Computed values

We ran r²SCAN on Ag₈Au₂Sn₂BiSb₃ in Fmm2, no. 42 and found that its density is 10.24 g/cm³, its mean distance to the nearest neighbour is 2.981 Å, its lattice constant a is 8.618 Å, its lattice constant b is 8.673 Å, its lattice constant c is 17.95 Å and its mean distance from Sb to its 12 nearest neighbours is 3.095 Å.
We ran MACE-MPA-0 (machine-learned potential) on neutral Ni(Zn) (next to 4 Fe and 8 Zn) in FeNiZn₂ in P4mm, no. 99 (pure-element reservoirs, 32-atom supercell) and found that its formation energy is -0.31 eV.
We ran HSE06 on the (100) face of NaBGeO₄ in I-4, no. 82 (t_film = 7.2 Å) and found that its surface energy is 0.93 J/m2.
We ran LDA on Se(Cl) in Na₃CrCl₆ in P-31c, no. 163 (1 out of 24) (remark: doubtful: it includes the strain energy of another functional's geometry) and found that its substitution energy is 3.01 eV.
We ran rev-vdW-DF2 on Ti₂Co₂Pd in P4/mbm, no. 127 (remark: doubtful: it includes the strain energy of another functional's geometry) and found that its formation energy is -0.45 eV/atom.
When Au(Pd) in Heusler TiPd₂In (1 out of 16) is calculated with r²SCAN, the lattice constant a is 6.415 Å, the mean distance from the doped site to its 8 nearest neighbours is 2.805 Å and the change in volume per atom is 0.623 %.
We ran vdW-DF3-opt2 on neutral Ge(Te) in Sc₁₀Ge₃Te₃ in P-62m, no. 189 (supercell of 32 atoms) and found that its density of states within about 0.4 eV of the Fermi level is 0.827 states/eV per atom.
We ran HISS on the (001) face of InCrO₃ in Pnma, no. 62 (t_film = 5.2 Å) (remark: not the ground state) and found that its computed band gap is 3.16 eV.
When the (100) face of GaAl₄N₅ in I-4, no. 82 (t_film = 10.4 Å) is calculated with HSE06, the computed smallest direct gap is 1.972 eV.
We ran r2SCAN+SOC on the (001) surface of LaRhIn2 in Cmcm (15.8 Å film) and found that its computed band gap is 0.00 eV.
We ran PBEsol on Se(S) (next to 3 Cr and 1 Ni) in Cr₄NiGaS₈ in I-4m2, no. 119 (1 out of 16) and found that its density of states within about 0.4 eV of the Fermi level is 0.437 states/eV per atom, its spin polarisation near the Fermi level is 57.38 %, its net spin moment of the cell is 21.36 μB and its largest spin moment on one atom is 2.626 μB.
We ran r²SCAN on Cl(Se) (site 1 of 3) in a sheet of In₆TeS₂Se₃ (doped with 11.1% chlorine) (remark: doubtful) and found that its work function is 3.86 eV.